Computed values

PET-OMat-S (machine-learned potential) run on W2VS4Se2, sheet finished: formation energy = -0.78 eV atom⁻¹
r2SCAN meta-GGA run on Sr2NbZrO6 (P4/mmm) (remark: doubtful: it includes the strain energy of another functional's geometry) finished: formation energy = -3.29 eV atom⁻¹
DFT-LDA run on orthorhombic PtCu2Al3 (#42) (remark: doubtful: it includes the strain energy of another functional's geometry) finished: formation energy = -0.34 eV atom⁻¹
DFT (PBE) run on CoNiSn2 (Pnnm) finished: formation energy = -0.13 eV atom⁻¹
DFT-LDA run on trigonal LiInSe2 (#156) finished: formation energy = -0.80 eV atom⁻¹
SevenNet-l3i5 (machine-learned potential) run on tetragonal WAg3 (#139) finished: formation energy = 0.84 eV atom⁻¹
TPSS run on cubic LaLuAl2O6 (#225) (remark: doubtful: it includes the strain energy of another functional's geometry) finished: formation energy = -3.33 eV atom⁻¹
DFT (PBEsol) run on Mn6RuPtN2 (P4/mmm) (remark: doubtful) finished: formation energy = -0.30 eV atom⁻¹